- VMoAs<sub>4</sub> (vanadium molybdenum arsenide) (Cm, monoclinic), (010) facet, 4.9 Å thick: DFT-LDA work function 4.70 eV
- Pt-Sn compound Pt<sub>3</sub>Sn (P6<sub>3</sub>/mmc, hexagonal), (10-10) facet, 9.8 Å thick: r2SCAN+SOC work function 4.69 eV
- TiRu2Si, (110) film, about 15 Å thick, with Pb for the outermost Si: HSE06 hybrid DFT work function 4.18 eV
- Nb-Pd compound Nb<sub>2</sub>Pd (I4/mcm, tetragonal), (101) facet, 9.9 Å thick: GGA-PBEsol work function 4.31 eV
- SrYPt<sub>2</sub>P<sub>2</sub> (strontium yttrium platinum phosphide) (P-3m1, trigonal), (11-20) facet, 4.1 Å thick: HSE06 hybrid DFT work function 3.67 eV
- Zr2TiNi (P4mm), (110) surface, 6.5 Å film: vdW-DF3-opt2 work function 3.98 eV
- Ni2Cu (C2/c), (001) surface, 6.1 Å film: r2SCAN+rVV10 work function 4.96 eV
- Fe<sub>2</sub>NiTe<sub>2</sub> (iron nickel telluride) (Ibam, orthorhombic), freestanding sheet, 2 monolayers: DFT-LDA work function 4.31 eV
- Y2Rh2Zn (C2/c), (010) surface, 5.3 Å film: GGA-PBEsol work function 3.24 eV
- Y2Pd2In (P4/mbm), (100) surface, 15.3 Å film: r2SCAN+SOC work function 3.23 eV
- Mg-Zn-Sn compound Mg<sub>4</sub>ZnSn<sub>3</sub> (P4/mmm, tetragonal), (110) facet, 9.1 Å thick: r2SCAN+D3(BJ)-ATM work function 3.75 eV
- TaSnPtS6, neutral S vacancy (next to 1 Pt and 2 Sn) in a sheet, 27-atom cell: HSE06 hybrid DFT (remark: doubtful) work function 5.31 eV
- ZrTi<sub>2</sub>WN<sub>2</sub> (zirconium titanium tungsten nitride) (Amm2, orthorhombic), (010) facet, 10.4 Å thick: r2SCAN meta-GGA work function 3.53 eV
- Rh-Au-Zn compound Rh<sub>2</sub>Au<sub>3</sub>Zn<sub>4</sub> (P-3m1, trigonal), (0001) facet, 8.2 Å thick: GGA-PBEsol work function 4.80 eV
- Co-Sn compound CoSn<sub>2</sub> (I4/mcm, tetragonal), (100) facet, 9.4 Å thick: DFT-LDA work function 4.50 eV
- VFe<sub>4</sub>AlSi<sub>2</sub> (vanadium iron aluminum silicide) (R-3m, rhombohedral), (11-20) facet, 5.9 Å thick: WC work function 4.77 eV
- ZrNb<sub>3</sub>C<sub>2</sub>N<sub>2</sub> (P4/mmm, tetragonal), (110) facet, 4.5 Å thick: GGA-PBEsol work function 3.19 eV
- Au-In compound AuIn (Cmcm, orthorhombic), (001) facet, 6.4 Å thick: r2SCAN meta-GGA work function 4.32 eV
- Co-Pd-Al compound CoPd<sub>4</sub>Al<sub>5</sub> (P4/mmm, tetragonal), (101) facet, 8.7 Å thick: HSE12s (remark: doubtful) work function 4.24 eV
- PdSbF<sub>6</sub> (Fm-3m, cubic), (001) facet, 12.5 Å thick: HISS work function 6.32 eV
- Ca-Cu-Zn-Al compound CaCuZnAl (R3m, rhombohedral), (11-20) facet, 4.2 Å thick: HSE06 hybrid DFT work function 3.48 eV
- Ag-Al compound AgAl<sub>8</sub> (I4/mmm, tetragonal), (101) facet, 10.9 Å thick: TM work function 4.25 eV
- ScAl<sub>2</sub>Si<sub>2</sub> (scandium aluminum silicide) (P-3m1, trigonal), (0001) facet, 18.5 Å thick: DFT-LDA work function 4.30 eV
- Bi<sub>2</sub>S<sub>2</sub>Se, bromine-for-selenium substitution (BrSe) in a sheet, 1/7 substitution: rMS-RPBEl work function 4.56 eV
- Y-Ir-Sn compound YIrSn (Pnma, orthorhombic), (001) facet, 15.9 Å thick: DFT-LDA work function 3.21 eV
- V-Ru-Ni compound V<sub>3</sub>Ru<sub>4</sub>Ni (I4/mmm, tetragonal), (100) facet, 4.2 Å thick: BEEF-vdW work function 4.90 eV
- VO<sub>2</sub> (vanadium oxide) (I4/m, tetragonal), (100) facet, 10.0 Å thick: GGA-PBEsol work function 5.58 eV; vs expt.: VO2 (P21/c): work function 4.81 eV
- Pt-Al compound Pt<sub>5</sub>Al (P4/mmm, tetragonal), (110) facet, 3.9 Å thick: r2SCAN meta-GGA work function 5.46 eV
- ZrTa2N (P4/nmm), (100) surface, 9.9 Å film: GGA-PBEsol work function 3.62 eV
- Mn-Ga-Al compound Mn<sub>4</sub>GaAl, (100)-cut slab, ~8 Å thick ({110} of the parent tetragonal lattice): r2SCAN meta-GGA (remark: doubtful) work function 4.58 eV
- V8Mo (I4/mmm), (100) surface, 13.4 Å film: GGA-PBEsol work function 3.86 eV
- Nb-W-Mo compound Nb<sub>4</sub>WMo<sub>5</sub> (P4/mmm, tetragonal), (110) facet, 9.0 Å thick: HSE06 hybrid DFT work function 4.44 eV